antipolar orthorhombic (Pbca) ZrO2 with Y on 6.25% of the cation sites and compensating vacancies on 1.56% of the O sites, clamped to the polar phase's (001) plane at -3% biaxial strain, in its own lowest orientation, one quasi-random Zr30Y2O63 cell
functional: HSE06 on r²SCAN+rVV10 geometries
remark: not checked against measurements
highest occupied electronic level measured from that of the polar Pca2_1 film, with energies lined up at the anions: -0.22 eV
conduction band minimum relative to that of the polar Pca21 film (aligned at the anions): -0.12 eV

P21/c ZrO2 with 3.12% of the cations replaced by Sr, charge-balanced by O vacancies at 1.56% site concentration, lattice-matched to the polar phase's (001) plane under -1% biaxial strain, own minimum-energy orientation, cation disorder from a single Zr31SrO63 SQS
functional: HSE06 on r²SCAN+rVV10 geometries
remark: not checked against measurements
highest occupied electronic level measured from that of the polar Pca2_1 film, with energies lined up at the anions: -0.07 eV
conduction band minimum relative to that of the polar Pca21 film (aligned at the anions): 0.07 eV